Simulation summary

NbSi2 (P6222), dissolved Ta, rich limits set by the pure elements or spontaneous vacancies, ignoring other compounds; PBEsol on r²SCAN geometries (remark: the same calculation in r2SCAN missed its lab check; this route is in doubt); equilibrium activation energy of diffusion by Nb vacancies, from its most stable site (Nb-rich) 8.85 eV; equilibrium activation energy of diffusion by Nb vacancies, from its most stable site (Si-rich) 6.87 eV
Nb<sub>2</sub>N (P-31m, trigonal), Bi solute, rich limits set by the pure elements or spontaneous vacancies, ignoring other compounds; PBEsol on r²SCAN geometries (remark: the same calculation in r2SCAN missed its lab check; this route is in doubt); equilibrium activation energy of diffusion by Nb vacancies, from its most stable site (Nb-rich) 5.82 eV; equilibrium activation energy of diffusion by Nb vacancies, from its most stable site (N-rich) 4.21 eV
NbN (P-6m2, hexagonal), Ag solute, rich limits set by the pure elements or spontaneous vacancies, ignoring other compounds; PBEsol on r²SCAN geometries (remark: the same calculation in r2SCAN missed its lab check); equilibrium activation energy of diffusion by Nb vacancies, from its most stable site (Nb-rich) 5.83 eV; equilibrium activation energy of diffusion by Nb vacancies, from its most stable site (N-rich) 3.17 eV